Simulation summary

[r2SCAN+rVV10] MnNa2Te2 (Ibam): Na-projected mean phonon frequency = 130 cm⁻¹, Mn-projected mean phonon frequency = 165 cm⁻¹, Te-projected mean phonon frequency = 88 cm⁻¹
[r2SCAN+rVV10] BaMgPSbSr (Cmc2_1): Ba-projected mean phonon frequency = 81 cm⁻¹, Sr-projected mean phonon frequency = 115 cm⁻¹, Mg-projected mean phonon frequency = 219 cm⁻¹, Sb-projected mean phonon frequency = 103 cm⁻¹, P-projected mean phonon frequency = 209 cm⁻¹
[DFT (r2SCAN)] BiCu3S4 (Pmn2_1): Bi-projected mean phonon frequency = 76 cm⁻¹, Cu-projected mean phonon frequency = 132 cm⁻¹, S-projected mean phonon frequency = 233 cm⁻¹
[DFT (r2SCAN)] CsLiO4Se (P31c): Cs-projected mean phonon frequency = 64 cm⁻¹, Li-projected mean phonon frequency = 385 cm⁻¹, Se-projected mean phonon frequency = 333 cm⁻¹, O-projected mean phonon frequency = 422 cm⁻¹